DFT results

Calculations on the (010) surface of SrScAgTe3 (P21/m) (8.5 Å film) with hybrid DFT (HSE06) yield a calculated band-gap energy of 2.1 eV. With r²SCAN+D3(BJ), we obtain for a sheet of PdBr3 (C2/m) (3 layers) (remark: doubtful: the cells may differ in a second way, such as a distortion that only some of them made, so their differences needn't come from the stated change) a cleavage energy Ecl of 0.3 J/m2. Calculations on Y₂S₂Se (Immm) with DFT-PBEsol (remark: without LO-TO splitting) yield a maximum zone-center phonon frequency (no LO-TO splitting) of 305 cm-1. With DFT (r2SCAN), we obtain for S substituting for N (site 2 of 6) in Hf6ZrCN6 (Cm) (1 in 18) an electronic DOS in a window of about ±0.4 eV centered on the Fermi energy of 0.278 states/eV per atom. Calculations on a neutral Sb vacancy (site 3 of 3) in InGa5As3Sb3 (Pmm2) (24-atom cell, from the pure elements) with DFT-PBEsol yield a defect formation enthalpy ΔHf of 2.4 eV. Calculations on ZnRu₄V₃ (R3̄m) with DFT-PBEsol (remark: without LO-TO splitting) yield a maximum zone-center phonon frequency (no LO-TO splitting) of 264 cm-1. With r²SCAN+rVV10, we obtain for Fe substituting for Ti (6-fold site) in Ti4Cu2O (Fd-3m) (1 in 16) a highest spin magnetic moment among all atomic sites of 3.024 μ_B. Calculations on the (110) facet of MnWVTi (F4̄3m) (film thickness 10.6 Å) with OFR2 (remark: doubtful: it includes the strain energy of another functional's geometry) yield a surface formation energy of 2.8 J/m2. With PBEsol+SOC, we obtain for the (101̄0) facet of AlFe₃Sc₂ (P6₃/mmc) (film thickness 4.3 Å) a surface formation energy of 2.0 J/m2. With MACE-MPA-0 (machine-learned potential), we obtain for Ti₂ZrN₄ (Cmcm) an enthalpy of formation of -1.5 eV/atom. Calculations on C54 titanium digermanide (Fddd) with PBEsol+DMFT yield a calculated band-gap energy of 0.0 eV. Measurements on TiGe2 (Fddd) find a band gap of 0 eV (metallic, no gap). Calculations on a neutral Ir-on-Rh antisite in La2Ir3RhSi4 (P-4m2) (40-atom cell) with hybrid DFT (HSE06) yield an electronic DOS in a window of about ±0.4 eV centered on the Fermi energy of 0.272 states/eV per atom. With DFT-PBEsol, we obtain for Ge incorporated on the Ga sublattice (Ge_Ga) in GaCd₂AgSe₄ (I4̄2m) (1/5 substitution) (remark: doubtful: the moment doesn't fit the electron count, so bands are partly filled on this k-mesh) a total spin moment per cell of 0.749 μ_B and a highest spin magnetic moment among all atomic sites of 0.111 μ_B. Calculations on a neutral Hf antisite on the Sn site (Hf_Sn) in PtSnHfS₆ (P3m1) (36-atom simulation cell) with DFT (LDA) yield a calculated energy gap between occupied and unoccupied states of 0.112 eV. With DFT-PBEsol, we obtain for the (311) surface of Pd2Si (Fm-3m) (11.9 Å film) an electronic DOS in a window of about ±0.2 eV centered on the Fermi energy of 0.387 states/eV per atom. Calculations on Al incorporated on the Ge sublattice (Al_Ge) (site 1 of 5) in Sn₂Ge₆Se₇Te (Cm) (1/12 substitution) with r²SCAN+rVV10 yield an a of 9.346 angstrom, a cell parameter along the b axis of 7.793 angstrom, a lattice parameter c of 11.96 angstrom, a ⟨d⟩ from the doped site to its 3 NNs of 2.477 angstrom and a volumetric strain based on volume per atom of -0.517 %. With mBEEF, we obtain for a neutral Pt vacancy in Mg4YPt2 (P42/mnm) (28-atom cell) an electronic DOS in a window of about ±0.4 eV centered on the Fermi energy of 0.531 states/eV per atom. Calculations on S substituting for F (3-fold site) in LiSr3Be3B3O9F4 (R3m) (1 in 8) with MS2 (remark: doubtful: it includes the strain energy of another functional's geometry) yield an energy of substitution of 6.9 eV. Calculations on ScYN₂ (I4₁/amd) with r²SCAN+D3(BJ)-ATM yield a cell volume per atom of 13 Å³ per atom. With hybrid DFT (HSE06), we obtain for a neutral Sb-on-As antisite (site 3 of 3) in Al7As3Sb4 (R3m) (42-atom cell) a calculated widest gap in the density of states around EF of 1.223 eV and a calculated energy gap between occupied and unoccupied states of 1.223 eV. Calculations on Co₆Fe₅Ge (Immm) with PET-OMat-S (machine-learned potential) yield a bulk modulus K of 172 GPa. With r²SCAN+rVV10, we obtain for a neutral Ni-on-Hf antisite (14-fold site) in Hf6NiTe2 (P31m) (27-atom cell) an electronic DOS in a window of about ±0.4 eV centered on the Fermi energy of 0.573 states/eV per atom. With mBEEF, we obtain for Al₂InB₂As₅ (R3m) a calculated energy gap between occupied and unoccupied states of 0.000 eV. Calculations on Ga₃AlMg₁₀Ca₂ (C2) with DFT-PBEsol (remark: doubtful: the cell and its end members may not have kept one structure) yield a CaMg₅Ga₂–CaMg₅Al₂ mixing energy (Immm endmembers as reference) of 5.008 meV/atom.